Simulation summary

formula; case; functional; remark; minimum F–Zn bond distance to the substrate [Å]; F-Zn bond length to surface (max) [Å]; height relative to the topmost heavy atom of the surface before adsorption [Å]
bare a-InGaZnO₄; F atom (bonded to 2 Zn of the surface) of reacted F2 (split into F (on Ga and Zn) and F (on Zn)), surface coverage 0.86 nm⁻²; r2SCAN+rVV10; "one small patch, and a learned potential made the glass; other products may be lower"; 1.93; 2.10; -2.0